Simulation summary

- TiS [P63/mmc], neutral S vacancy, 36-atom cell: PBE density of states within about 0.4 eV of the Fermi level 0.668 states/eV per atom
- L21 Fe2MnSi, Cu incorporated on the Mn sublattice (CuMn), 1/8 substitution: PBEsol spin polarisation near the Fermi level 61.52 %, net spin moment of the cell 18.47 μB, largest spin moment on one atom 2.471 μB